First-principles data

AsBiO<sub>3</sub> (P2<sub>1</sub>/c) by r2SCAN+rVV10 → band gap pressure coefficient -62.1 meV/GPa, calculated V(dE_g/dV) 2.26 eV, inverse volume compressibility 36.4 GPa
BaPb2BrF5 (P4/nmm) by r²SCAN → band gap pressure coefficient -44.4 meV/GPa, calculated V(dE_g/dV) 1.83 eV, calculated derivative of the smallest direct gap with respect to ln V 0.43 eV, inverse volume compressibility 41.1 GPa
Ba3In2O5Cl2 (I4/mmm) by r²SCAN → band gap pressure coefficient 61.1 meV/GPa, calculated V(dE_g/dV) -4.16 eV, calculated derivative of the smallest direct gap with respect to ln V -5.91 eV, inverse volume compressibility 68.2 GPa
barium yttrium molybdenum oxide (Ba<sub>3</sub>Y<sub>2</sub>MoO<sub>9</sub>) (Immm) by r²SCAN → band gap pressure coefficient -29.0 meV/GPa, calculated V(dE_g/dV) 3.79 eV, calculated derivative of the smallest direct gap with respect to ln V 3.83 eV, inverse volume compressibility 131 GPa
C<sub>8</sub>H<sub>12</sub>N<sub>2</sub>O<sub>2</sub> (P2<sub>1</sub>/c) by r2SCAN+rVV10 → band gap pressure coefficient -44.9 meV/GPa, calculated V(dE_g/dV) 0.60 eV, calculated derivative of the smallest direct gap with respect to ln V 0.48 eV, inverse volume compressibility 13.4 GPa
calcium tin iodide (CaSnI<sub>4</sub>) (C2/m) by r2SCAN+rVV10 → band gap pressure coefficient -114 meV/GPa, calculated V(dE_g/dV) 1.60 eV, calculated derivative of the smallest direct gap with respect to ln V 1.54 eV, inverse volume compressibility 14.1 GPa
Ba<sub>2</sub>O<sub>5</sub>S (C2/m) by r²SCAN → band gap pressure coefficient 22.5 meV/GPa, calculated V(dE_g/dV) -0.78 eV, calculated derivative of the smallest direct gap with respect to ln V -0.95 eV, inverse volume compressibility 34.8 GPa
calcium yttrium copper sulfide (CaYCuS<sub>3</sub>) (Pnma) by r²SCAN → band gap pressure coefficient -5.6 meV/GPa, calculated V(dE_g/dV) 0.36 eV, calculated derivative of the smallest direct gap with respect to ln V 0.36 eV, inverse volume compressibility 62.9 GPa
FHoSe (Pnma) by r²SCAN (remark: 4f levels left out) → band gap pressure coefficient 7.7 meV/GPa, calculated V(dE_g/dV) -0.64 eV, calculated derivative of the smallest direct gap with respect to ln V -0.75 eV, inverse volume compressibility 82.8 GPa
AgO<sub>8</sub>Te<sub>2</sub>Y (I-4) by r²SCAN → band gap pressure coefficient -22.7 meV/GPa, calculated V(dE_g/dV) 2.22 eV, calculated derivative of the smallest direct gap with respect to ln V 1.99 eV, inverse volume compressibility 98.1 GPa
Na5Hf2F13 (C2/m) by r²SCAN → band gap pressure coefficient 68.6 meV/GPa, calculated V(dE_g/dV) -3.57 eV, calculated derivative of the smallest direct gap with respect to ln V -3.61 eV, inverse volume compressibility 52.0 GPa
GeInO<sub>6</sub>W (P4<sub>2</sub>nm) by r2SCAN+U → band gap pressure coefficient 4.7 meV/GPa, calculated V(dE_g/dV) -1.09 eV, calculated derivative of the smallest direct gap with respect to ln V -0.90 eV, fractional change in magnetic moment per fractional change in volume 0.29, inverse volume compressibility 235 GPa
Ag<sub>3</sub>S<sub>2</sub>Se<sub>2</sub>V (Cmm2) by r2SCAN+rVV10 → band gap pressure coefficient 25.9 meV/GPa, calculated V(dE_g/dV) -0.66 eV, calculated derivative of the smallest direct gap with respect to ln V -1.42 eV, inverse volume compressibility 25.3 GPa
BaO<sub>8</sub>P<sub>2</sub>Sn (P-3) by r²SCAN → band gap pressure coefficient 56.1 meV/GPa, calculated V(dE_g/dV) -3.01 eV, calculated derivative of the smallest direct gap with respect to ln V -3.04 eV, inverse volume compressibility 53.6 GPa
Al4CON2 (I-42m) by r²SCAN → band gap pressure coefficient 0.4 meV/GPa, calculated V(dE_g/dV) -0.07 eV, calculated derivative of the smallest direct gap with respect to ln V -0.26 eV, inverse volume compressibility 188 GPa
manganese orthostannate (Imma) by r2SCAN+U → band gap pressure coefficient 5.6 meV/GPa, calculated V(dE_g/dV) -0.81 eV, calculated derivative of the smallest direct gap with respect to ln V -0.46 eV, fractional change in magnetic moment per fractional change in volume 0.11, inverse volume compressibility 143 GPa
CuGa2AsS2 (I-4m2) by r²SCAN → band gap pressure coefficient 48.6 meV/GPa, calculated V(dE_g/dV) -3.88 eV, calculated derivative of the smallest direct gap with respect to ln V -3.88 eV, inverse volume compressibility 79.7 GPa
AsCaMg<sub>2</sub>P (P3m1) by r²SCAN → band gap pressure coefficient -24.0 meV/GPa, calculated V(dE_g/dV) 1.39 eV, inverse volume compressibility 57.7 GPa
calcium yttrium tantalum oxide (Ca<sub>2</sub>YTaO<sub>6</sub>) (P2<sub>1</sub>/c) by r²SCAN → band gap pressure coefficient 12.4 meV/GPa, calculated V(dE_g/dV) -1.90 eV, calculated derivative of the smallest direct gap with respect to ln V -1.67 eV, inverse volume compressibility 153 GPa
C<sub>10</sub>H<sub>14</sub>CuIS<sub>2</sub> (C2/m) by r2SCAN+rVV10 → band gap pressure coefficient -5.4 meV/GPa, calculated V(dE_g/dV) 0.05 eV, calculated derivative of the smallest direct gap with respect to ln V -0.03 eV, inverse volume compressibility 9.8 GPa
AgAuF6 (P312) by r²SCAN → band gap pressure coefficient -47.5 meV/GPa, calculated V(dE_g/dV) 1.66 eV, calculated derivative of the smallest direct gap with respect to ln V 1.69 eV, inverse volume compressibility 34.9 GPa
rubidium mercury telluride (Rb<sub>2</sub>HgTe) (Fm-3m) by r2SCAN+rVV10 → band gap pressure coefficient -1.0 meV/GPa, calculated V(dE_g/dV) 0.02 eV, calculated derivative of the smallest direct gap with respect to ln V -1.23 eV, inverse volume compressibility 17.1 GPa
barium iron nitride (BaFeN<sub>2</sub>) (Cmce) by r²SCAN → band gap pressure coefficient -7.2 meV/GPa, calculated V(dE_g/dV) 0.63 eV, calculated derivative of the smallest direct gap with respect to ln V 1.25 eV, fractional change in magnetic moment per fractional change in volume 0.47, inverse volume compressibility 87.6 GPa
Ba<sub>2</sub>ClF<sub>7</sub>Ni<sub>2</sub> (P2<sub>1</sub>/m) by r2SCAN+U → band gap pressure coefficient 12.8 meV/GPa, calculated V(dE_g/dV) -0.85 eV, calculated derivative of the smallest direct gap with respect to ln V -1.29 eV, fractional change in magnetic moment per fractional change in volume 0.02, inverse volume compressibility 66.7 GPa
Na2In2GeS6 (Cc) by r2SCAN+rVV10 → band gap pressure coefficient -82.3 meV/GPa, calculated V(dE_g/dV) 1.94 eV, calculated derivative of the smallest direct gap with respect to ln V 1.94 eV, inverse volume compressibility 23.6 GPa
calcium copper oxide (Ca<sub>5</sub>CuO<sub>6</sub>) (C2/m) by r²SCAN → band gap pressure coefficient -3.3 meV/GPa, calculated V(dE_g/dV) 0.38 eV, calculated derivative of the smallest direct gap with respect to ln V 0.50 eV, fractional change in magnetic moment per fractional change in volume 0.05, inverse volume compressibility 117 GPa
ClLuO<sub>3</sub>Se (Pnma) by r²SCAN → band gap pressure coefficient -55.5 meV/GPa, calculated V(dE_g/dV) 2.14 eV, inverse volume compressibility 38.6 GPa
C<sub>7</sub>H<sub>4</sub>O<sub>2</sub>ClF (P-1) by r2SCAN+rVV10 → band gap pressure coefficient -131 meV/GPa, calculated V(dE_g/dV) 1.85 eV, calculated derivative of the smallest direct gap with respect to ln V 1.88 eV, inverse volume compressibility 14.1 GPa
strontium bismuth hafnium oxide (SrBi<sub>2</sub>HfO<sub>6</sub>) (R3) by r²SCAN → band gap pressure coefficient -6.2 meV/GPa, calculated V(dE_g/dV) 0.37 eV, calculated derivative of the smallest direct gap with respect to ln V 1.08 eV, inverse volume compressibility 59.6 GPa
lanthanum bismuth titanium oxide (La<sub>2</sub>Bi<sub>2</sub>Ti<sub>3</sub>O<sub>12</sub>) (Fmm2) by r²SCAN → band gap pressure coefficient -8.3 meV/GPa, calculated V(dE_g/dV) 0.81 eV, inverse volume compressibility 97.3 GPa
Li2W2O7 (P-1) by r²SCAN → band gap pressure coefficient -17.2 meV/GPa, calculated V(dE_g/dV) 1.07 eV, calculated derivative of the smallest direct gap with respect to ln V 0.95 eV, inverse volume compressibility 61.8 GPa
AsCaLaS (R3m) by r2SCAN+rVV10 → band gap pressure coefficient -45.8 meV/GPa, calculated V(dE_g/dV) 2.82 eV, calculated derivative of the smallest direct gap with respect to ln V 2.49 eV, inverse volume compressibility 61.5 GPa